pristine Cu(111) compared to a-HfO2 with a surface OH density of 6.7 per nm², initial uptake of MoO2Cl2 after the inhibitor acetylacetone (enol) (100 Pa; a full layer wherever it stays), precursor at 10 Pa by transition-state theory on rev-vdW-DF2//r2SCAN+rVV10 (no better than guessing on published processes) (remark: this method missed its lab check on sticking probabilities; first steps on ideal surfaces, not a film's selectivity; one patch of a glass that a learned potential made; the limits are for a further step that takes 1 s or no time; this approach missed its lab check on selectivity; uptake on Cu(111) is rough; uptake on HfO2 is rough) -> minimum log10 ratio of the uptake rate on Cu(111) to that on HfO2 at 250 °C 3.7, upper limit of log10 of the uptake rate on Cu(111) over that on HfO2 at 250 °C 9.7